Computed values

1. Ta(NH₃)Cl* dissociation into TaCl* + NH₃* on the nitrogen-terminated (101̄1) surface of ε-TaN: rev-vdW-DF2 breaking Ta-N bond distance at the TS 3.17 angstrom, ν_imag of the transition state (magnitude, slab frozen) 39 cm-1, q_Bader(ads) at the TS 0.68 e, zero-point energy correction to the forward activation energy -0.02 eV